With DFT-HSE06, we obtain for an In vacancy in the interfacial region between Al2O3 and the As-terminated In0.5Ga0.5As(001) substrate (8.4 Å into In0.5Ga0.5As from interface 2, lower As-terminated (001) In0.5Ga0.5As against Al2O3, site bonded to 4 As) (remark: one site in one model; a metastable level; the defect moves or rebonds away from this site; a broken-symmetry spin state; this method missed its lab check; includes rebonding) a vertical transition level relative to the valence band maximum of In0.5Ga0.5As, q = -1 → 0 of -0.14 eV, a structural relaxation energy after vertical charging, q = -1 to q = 0 of 0.32 eV and a ΔQ = (Σ mi ΔR_i²)^½ between charge states 0 and -1 of 25.4 amu^½ Å.